When CuFe2IO6 (R3, #146) (same cell size and shape as CuNi2IO6) is calculated with HISS, the maximum local spin moment is 4.183 μB.

When HfCrRuAl (F-43m, #216) ((111)-plane biaxial strain: +0.8%) is calculated with HSE06, the maximum local spin moment is 3.405 μB.

When NaLi4CrO4 (Pmmn, #59) is calculated with PBE+U, the maximum local spin moment is 2.840 μB.

We ran LDA on CrNiF6 (R-3) (remark: doubtful: the run may have ended in a false, metastable or unconverged electronic or spin state) and found that its maximum local spin moment is 0.000 μB.

When CrCdO6I (P-31c) (spins ferromagnetic) is calculated with PBEsol (remark: doubtful: differences from other cells or methods may come from unequal k-meshes, smearings or other settings), the maximum local spin moment is 2.159 μB.

When C4H12Br4FeAs (F-43m, #216) (+3% shear deformation between [001] and [110]) is calculated with revPBE0, the maximum local spin moment is 3.959 μB.

We ran HSE06 on FePd2Cu (I4/mmm, #139) (90° spin-spiral state) and found that its maximum local spin moment is 3.615 μB and its relative energy ΔE (FM start = 0) is 65.81 meV per Fe atom.

We ran r2SCAN0 on YCuF6 (R-3m, #166) and found that its maximum local spin moment is 1.278 μB.

When Ni4SnSiO8 (F-43m, #216) (parallel magnetic moments) is calculated with LDA, the maximum local spin moment is 1.509 μB.

We ran PBEsol+SOC on Ru2Ir9Co (P4/mmm, #123) ((001)-plane biaxial strain: -2.4%) (remark: doubtful) and found that its maximum local spin moment is 0.414 μB.

When Sr2CuCrO3S (Pmmn) (spins parallel) is calculated with r²SCAN, the maximum local spin moment is 2.654 μB.

When Mg2MoInO6 (R3) (+1% biaxial strain in the (0001) plane) is calculated with MS1, the maximum local spin moment is 0.857 μB, the strain energy per atom is 1.964 meV per atom and the average of the two in-plane principal stresses (tension taken as positive) is 3.142 GPa.

When WV2CrN4 (Cmmm, #65) is calculated with HSE06, the maximum local spin moment is 2.846 μB.

We ran vdW-DF-cx on Ba3IrO6 (C2/m, #12) ((010)-plane biaxial strain: +2.4%) and found that its maximum local spin moment is 1.442 μB.

When RuTiTaO6 (P42nm) is calculated with HSE06, the maximum local spin moment is 0.856 μB.

When CdMnSe2 (Cm, #8) ((001)-plane biaxial strain: +1.6%) is calculated with PBE0, the maximum local spin moment is 4.480 μB.

When CaFeTeO6 (P312, #149) (two-up, one-down spin sequence) is calculated with LDA+U, the maximum local spin moment is 3.249 μB.

When SrVF6 (C2/m, #12) (same cell size and shape as SrMoF6) is calculated with BLYP, the maximum local spin moment is 0.931 μB.

When Na2MnSiSe4 (P-4, #81) ((100)-plane biaxial strain: +1%) is calculated with optB88-vdW, the maximum local spin moment is 4.427 μB.

When PbFCl-type GdOCl (+3% [001] uniaxial strain, lateral dimensions fixed) is calculated with PBEsol, the maximum local spin moment is 6.781 μB, the strain energy per atom is 3.464 meV per atom and the uniaxial stress (tension positive) is 2.261 GPa.

When RbPrO2 (R-3m, #166) is calculated with HSE06, the maximum local spin moment is 1.918 μB.

When Ce3Pt4Ge2Si2 (Immm, #71) (at 6 GPa) is calculated with TM, the maximum local spin moment is 0.502 μB.

When ZnMnO3 (Cmcm, #63) is calculated with HSE06, the maximum local spin moment is 2.705 μB.

When LiMgFeO3 (Imm2, #44) (+1.5% [001] uniaxial strain, lateral dimensions fixed) is calculated with LDA+U, the maximum local spin moment is 3.989 μB.

When Sr2LuFeO6 (Fm-3m, #225) ((001)-plane biaxial strain: +2%) is calculated with mBJ (remark: not the ground state), the maximum local spin moment is 2.444 μB.

When HoSCl (Pmmn, #59) (at 2 GPa) is calculated with SOGGA (remark: doubtful: the cells may be in different spin or electronic states, so their differences needn't come from the stated change), the maximum local spin moment is 3.772 μB.

We ran PBEsol on PbMn2F6 (P-31m, #162) (same cell size and shape as PbCo2F6) and found that its maximum local spin moment is 4.516 μB.

We ran PBEsol+U on InMnVF6 (P312, #149) and found that its maximum local spin moment is 4.663 μB.

When Na2MnSnSe4 (I-4, #82) is calculated with PBEsol+SOC, the maximum local spin moment is 4.104 μB and the maximum absolute site-resolved orbital moment m_orb is 0.018 μB.

We ran r2SCANh on Ag2MnSiSe4 (I-4) and found that its maximum local spin moment is 4.431 μB.

We ran SOGGA11 on Cs2UI6 (P-3m1) and found that its maximum local spin moment is 2.123 μB.

We ran r²SCAN on AlVNb2O8 (Cm, #8) (in the ferromagnetic phase) and found that its maximum local spin moment is 1.771 μB.